Simulation summary

When the (001) surface of Ti2Rh (space group I4/mmm) (ending in half a plane of Rh over Ti) is calculated with r2SCAN, the work function is 3.43 eV. When rhombohedral La₂Ni₃Ru (0001) (space group R3̄m) (La termination above 3 Ni) is calculated with r2SCAN, the work function is 2.27 eV. We ran r2SCAN on AlB2-type YB₂ (101̄0) (B termination above B) and found that its work function is 4.91 eV. When orthorhombic BaCaSn₃ (100) (space group Cmce) (a half-occupied layer of Sn termination above Ba₂Sn₄) is calculated with r2SCAN, the work function is 3.68 eV.